Computed values

- the aqueous conversion of [RuF(OH)5]²⁻ (octahedral, triplet) to [RuF(OH)5]²⁻ (octahedral, singlet): r²SCAN-D4/SMD//B3LYP-D4 with no outer waters (remark: not checked against measurements; a species may have a lower form) standard Gibbs energy change at 25 °C 75.5 kJ/mol
- aqueous conversion of [Co(H2O2)(O2)(H2O)4]⁺ (octahedral, quintet, ligand bound by 1 O and 1 OH, protonated at O and coordinated O) to [Co(HO2)2(H2O)4]⁺ (octahedral, singlet, ligand bound by 2 O, protonated at O ×2), balanced by liquid water; ligand, in any protonation state: peroxide: ωB97M-V/SMD//B3LYP-D4 with no outer waters (remark: not checked against measurements; a ligand is largely a radical, so the oxidation state is only formal) standard Gibbs energy change at 25 °C 65.5 kJ/mol
- aqueous conversion of [Cu(C6H5N3)(H2O)5]²⁺ (octahedral, doublet, ligand bound by 1 ring N, protonated at ring N) to [Cu(C6H5N3)(H2O)4]²⁺ (square pyramidal, doublet, ligand bound by 1 ring N, protonated at ring N), balanced by liquid water; ligand, in any protonation state: benzotriazole: PBE0-D3(BJ)/SMD//B3LYP-D4 with no outer waters (remark: not checked against measurements; a structure keeps a stray imaginary mode) standard Gibbs energy change at 25 °C 2.4 kJ/mol
- aqueous conversion of [Ru(C7H3NO4)(H2O)3]⁺ (distorted octahedral, doublet, ligand bound by 2 carboxyl O and 1 ring N) to [Ru(C7H4NO4)(OH)(H2O)3]⁺ (octahedral, doublet, ligand bound by 1 carboxyl O and 1 ring N, protonated at carboxyl O), balanced by liquid water; ligand, in any protonation state: dipicolinate: LC-ωPBE-D3(BJ)/SMD//B3LYP-D4 with no outer waters (remark: not checked against measurements) standard Gibbs energy change at 25 °C 37.0 kJ/mol
- aqueous conversion of [Fe(CN)(H2O)5]²⁺ (octahedral, sextet, ligand bound by 1 C) to [Fe(HCN)(OH)(H2O)4]²⁺ (octahedral, sextet, ligand bound by 1 N, protonated at C), balanced by liquid water; ligand, in any protonation state: cyanide: r²SCAN-D4/SMD//B3LYP-D4 with no outer waters (remark: not checked against measurements) standard Gibbs energy change at 25 °C -24.2 kJ/mol
- aqueous conversion of [Mn(OH)2(H2O)4] (octahedral, sextet) to [Mn(OH)2(H2O)3] (trigonal bipyramidal, sextet), liquid water as the balancing species: ωB97M-V/SMD//B3LYP-D4 with 12 explicit outer waters and a learned potential's vibrations (remark: not checked against measurements; unsure by about 10 kJ/mol) standard Gibbs energy change at 25 °C 7.0 kJ/mol
- the aqueous conversion of [Zn(HS)(H2O)4]⁺ (distorted trigonal bipyramidal, singlet) to [Zn(HS)(H2O)5]⁺ (octahedral, singlet), balanced by liquid water; ligand, in any protonation state: sulfide: LC-ωPBE-D3(BJ)/SMD//B3LYP-D4 with no outer waters (remark: not checked against measurements) standard Gibbs energy change at 25 °C 15.8 kJ/mol
- the aqueous conversion of [Cu(H2PO4)(H2O)5]⁺ (octahedral, doublet, ligand bound by 1 phosphoryl O, protonated at phosphoryl O ×2) to [Cu(H2PO4)(H2O)3]⁺ (square planar, doublet, ligand bound by 1 phosphoryl O, protonated at phosphoryl O ×2), balanced by liquid water; ligand, in any protonation state: phosphate: LC-ωPBE-D3(BJ)/SMD//B3LYP-D4 with no outer waters (remark: not checked against measurements) standard Gibbs energy change at 25 °C 1.0 kJ/mol
- aqueous conversion of [Ce(OH)2(H2O)5]⁺ (distorted capped trigonal prismatic, doublet) to [Ce(OH)2(H2O)3]⁺ (square pyramidal, doublet), liquid water as the balancing species: ωB97M-V/SMD//B3LYP-D4 with no outer waters (remark: not checked against measurements) standard Gibbs energy change at 25 °C 2.0 kJ/mol
- the aqueous conversion of [La(C2H6O7P2)(H2O)6]⁺ (square antiprismatic, singlet, ligand bound by 2 phosphoryl O, protonated at alcohol O and phosphoryl O ×2) to [La(C2H6O7P2)(H2O)7]⁺ (capped square antiprismatic, singlet, ligand bound by 2 phosphoryl O, protonated at alcohol O and phosphoryl O ×2), balanced by liquid water; ligand, in any protonation state: 1-hydroxyethane-1,1-diphosphonate: ωB97M-V/SMD//B3LYP-D4 with no outer waters (remark: not checked against measurements) standard Gibbs energy change at 25 °C 3.2 kJ/mol
- aqueous conversion of [Mg(C2H4O7P2)(H2O)4]²⁻ (octahedral, singlet, ligand bound by 2 phosphoryl O, protonated at alcohol O) to [Mg(C2H4O7P2)(H2O)3]²⁻ (square pyramidal, singlet, ligand bound by 2 phosphoryl O, protonated at alcohol O), balanced by liquid water; ligand, in any protonation state: 1-hydroxyethane-1,1-diphosphonate: LC-ωPBE-D3(BJ)/SMD//B3LYP-D4 with no outer waters (remark: not checked against measurements) standard Gibbs energy change at 25 °C 7.1 kJ/mol
- aqueous conversion of [CuBr(H2O)4]⁺ (square pyramidal, doublet) to [CuBr(H2O)5]⁺ (octahedral, doublet), liquid water as the balancing species: PBE0-D3(BJ)/SMD//B3LYP-D4 with no outer waters (remark: not checked against measurements) standard Gibbs energy change at 25 °C 7.8 kJ/mol
- aqueous conversion of [Ce(NO3)(OH)(H2O)6]⁺ (distorted tricapped trigonal prismatic, doublet, ligand bound by 2 O) to [Ce(NO3)(OH)(H2O)5]⁺ (dodecahedral, doublet, ligand bound by 2 O), balanced by liquid water; ligand, in any protonation state: nitrate: r²SCAN-D4/SMD//B3LYP-D4 with no outer waters (remark: not checked against measurements; Ce's f orbital was held fixed, which can move it by several kJ/mol) standard Gibbs energy change at 25 °C 11.3 kJ/mol
- aqueous conversion of [Ce(H2PO4)(H2O)7]²⁺ (square antiprismatic, doublet, ligand bound by 1 phosphoryl O, protonated at phosphoryl O ×2) to [Ce(H2PO4)(H2O)8]²⁺ (capped square antiprismatic, doublet, ligand bound by 1 phosphoryl O, protonated at phosphoryl O ×2), balanced by liquid water; ligand, in any protonation state: phosphate: ωB97M-V/SMD//B3LYP-D4 with 12 explicit outer waters and a learned potential's vibrations (remark: not checked against measurements; unsure by about 10 kJ/mol) standard Gibbs energy change at 25 °C 21.0 kJ/mol
- the aqueous conversion of [Sc(H2O)7]³⁺ (capped octahedral, singlet) to [Sc(H2O)8]³⁺ (square antiprismatic, singlet), balanced by liquid water: ωB97M-V/SMD//B3LYP-D4 with no outer waters (remark: not checked against measurements) standard Gibbs energy change at 25 °C 6.5 kJ/mol
- the aqueous conversion of [Ta(C6H4O2)2(OH)(H2O)2] (pentagonal bipyramidal, singlet, ligand bound by 4 phenolic O) to [Ta(C6H4O2)(C6H5O2)(OH)2(H2O)2] (pentagonal bipyramidal, singlet, ligand bound by 3 phenolic O, protonated at phenolic O), balanced by liquid water; ligand, in any protonation state: catecholate: PBE0-D3(BJ)/SMD//B3LYP-D4 with no outer waters (remark: not checked against measurements) standard Gibbs energy change at 25 °C 16.8 kJ/mol
- the aqueous conversion of [Ni(C2H8N2)(OH)(H2O)3]⁺ (octahedral, triplet, ligand bound by 2 amine N) to [Ni(C2H8N2)(OH)(H2O)2]⁺ (square pyramidal, triplet, ligand bound by 2 amine N), balanced by liquid water; ligand, in any protonation state: ethylenediamine: PBE0-D3(BJ)/SMD//B3LYP-D4 with no outer waters (remark: not checked against measurements) standard Gibbs energy change at 25 °C 2.5 kJ/mol
- the aqueous conversion of [TiCl2(H2O)4]⁺ (octahedral, doublet) to [TiCl2(H2O)5]⁺ (pentagonal bipyramidal, doublet), balanced by liquid water: LC-ωPBE-D3(BJ)/SMD//B3LYP-D4 with no outer waters (remark: not checked against measurements) standard Gibbs energy change at 25 °C 38.0 kJ/mol
- the aqueous conversion of [Cd(H2PO4)(H2O)5]⁺ (octahedral, singlet, ligand bound by 1 phosphoryl O, protonated at phosphoryl O ×2) to [Cd(H2PO4)(H2O)4]⁺ (octahedral, singlet, ligand bound by 2 phosphoryl O, protonated at phosphoryl O ×2), balanced by liquid water; ligand, in any protonation state: phosphate: PBE0-D3(BJ)/SMD//B3LYP-D4 with no outer waters (remark: not checked against measurements) standard Gibbs energy change at 25 °C 9.1 kJ/mol
- aqueous conversion of [MoO3(C6H4O2)]²⁻ (distorted trigonal bipyramidal, singlet, ligand bound by 2 phenolic O) to [MoO3(C6H4O2)(H2O)]²⁻ (octahedral, singlet, ligand bound by 2 phenolic O), balanced by liquid water; ligand, in any protonation state: catecholate: r²SCAN-D4/SMD//B3LYP-D4 with no outer waters (remark: not checked against measurements) standard Gibbs energy change at 25 °C 8.4 kJ/mol
- the aqueous conversion of C6H7O7⁻ (singlet, protonated at alcohol O and carboxyl O ×2) to C6H7O7⁻ (singlet, closed by a hydrogen bond from an acidic OH to another of its oxygens, protonated at alcohol O and carboxyl O ×2), ligand, in any protonation state: citrate: ωB97M-V/SMD//B3LYP-D4 with 12 explicit outer waters and a learned potential's vibrations (remark: not checked against measurements; unsure by about 10 kJ/mol) standard Gibbs energy change at 25 °C 0.0 kJ/mol
- aqueous conversion of [Ru(NH2OH)2(H2O)4]³⁺ (octahedral, doublet, ligand bound by 1 O on N and 1 amine N, protonated at O on N and amine N) to [Ru(NH2OH)2(H2O)4]³⁺ (octahedral, doublet, ligand bound by 2 O on N, protonated at amine N ×2), ligand, in any protonation state: hydroxylamine: LC-ωPBE-D3(BJ)/SMD//B3LYP-D4 with no outer waters (remark: not checked against measurements) standard Gibbs energy change at 25 °C 3.1 kJ/mol
- aqueous conversion of [Zr(O2)(OH)3(H2O)]⁻ (roughly trigonal prismatic, singlet, ligand bound by 2 O) to [Zr(HO2)(OH)4]⁻ (trigonal prismatic, singlet, ligand bound by 1 O and 1 OH, protonated at coordinated O), balanced by liquid water; ligand, in any protonation state: peroxide: r²SCAN-D4/SMD//B3LYP-D4 with no outer waters (remark: not checked against measurements) standard Gibbs energy change at 25 °C 15.4 kJ/mol
- aqueous conversion of [In(C3H4N2)(OH)(H2O)4]²⁺ (octahedral, singlet, ligand bound by 1 ring N, protonated at ring N) to [In(C3H4N2)(OH)(H2O)5]²⁺ (pentagonal bipyramidal, singlet, ligand bound by 1 ring N, protonated at ring N), balanced by liquid water; ligand, in any protonation state: imidazole: ωB97M-V/SMD//B3LYP-D4 with 12 explicit outer waters and a learned potential's vibrations (remark: not checked against measurements; unsure by about 10 kJ/mol) standard Gibbs energy change at 25 °C 16.0 kJ/mol
- aqueous conversion of [Sn(C3H4N2)(OH)(H2O)2]⁺ (distorted seesaw, singlet, ligand bound by 1 ring N, protonated at ring N) to [Sn(C3H4N2)(OH)(H2O)]⁺ (trigonal pyramidal, singlet, ligand bound by 1 ring N, protonated at ring N), balanced by liquid water; ligand, in any protonation state: pyrazole: PBE0-D3(BJ)/SMD//B3LYP-D4 with no outer waters (remark: not checked against measurements) standard Gibbs energy change at 25 °C -5.1 kJ/mol
- aqueous conversion of [Sr(C6H5O7)(H2O)5]⁻ (dodecahedral, singlet, ligand bound by 1 alcohol OH and 2 carboxyl O, protonated at coordinated alcohol O) to [Sr(C6H5O7)(H2O)6]⁻ (square antiprismatic, singlet, ligand bound by 2 carboxyl O, protonated at alcohol O), balanced by liquid water; ligand, in any protonation state: citrate: r²SCAN-D4/SMD//B3LYP-D4 with no outer waters (remark: not checked against measurements) standard Gibbs energy change at 25 °C 9.5 kJ/mol
- the aqueous conversion of [PbF(H2O)3]⁺ (distorted seesaw, singlet) to [PbF(H2O)2]⁺ (trigonal pyramidal, singlet), balanced by liquid water: PBE0-D3(BJ)/SMD//B3LYP-D4 with no outer waters (remark: not checked against measurements) standard Gibbs energy change at 25 °C -0.8 kJ/mol
- the aqueous conversion of [Zr(C2H3O2)(OH)3(H2O)2] (distorted octahedral, singlet, ligand bound by 1 carboxyl O) to [Zr(C2H3O2)(OH)3(H2O)] (octahedral, singlet, ligand bound by 2 carboxyl O), balanced by liquid water; ligand, in any protonation state: acetate: r²SCAN-D4/SMD//B3LYP-D4 with no outer waters (remark: not checked against measurements) standard Gibbs energy change at 25 °C 5.5 kJ/mol
- the aqueous conversion of [Pb(NH3)(H2O)5]²⁺ (distorted pentagonal pyramidal, singlet) to [Pb(NH3)(H2O)4]²⁺ (square pyramidal, singlet), balanced by liquid water: LC-ωPBE-D3(BJ)/SMD//B3LYP-D4 with no outer waters (remark: not checked against measurements) standard Gibbs energy change at 25 °C -7.6 kJ/mol
- aqueous conversion of [MoO2(C3H5O3)(OH)(H2O)] (distorted octahedral, singlet, ligand bound by 1 alcohol O and 1 carboxyl O, protonated at carboxyl O) to [MoO2(C3H5O3)(OH)] (trigonal bipyramidal, singlet, ligand bound by 1 alcohol O and 1 carboxyl O, protonated at carboxyl O), balanced by liquid water; ligand, in any protonation state: L-lactate: r²SCAN-D4/SMD//B3LYP-D4 with no outer waters (remark: not checked against measurements) standard Gibbs energy change at 25 °C 0.6 kJ/mol
- aqueous conversion of [MnF(OH)(H2O)4]⁺ (octahedral, quintet) to [MnF(OH)(H2O)3]⁺ (square pyramidal, quintet), liquid water as the balancing species: ωB97M-V/SMD//B3LYP-D4 with no outer waters (remark: not checked against measurements) standard Gibbs energy change at 25 °C 24.0 kJ/mol
- aqueous conversion of [Co(CH2N5)(OH)(H2O)3] (trigonal bipyramidal, quartet, ligand bound by 1 ring N) to [Co(CH2N5)(OH)(H2O)2] (tetrahedral, quartet, ligand bound by 1 ring N), balanced by liquid water; ligand, in any protonation state: 5-aminotetrazolate: r²SCAN-D4/SMD//B3LYP-D4 with no outer waters (remark: not checked against measurements) standard Gibbs energy change at 25 °C 5.4 kJ/mol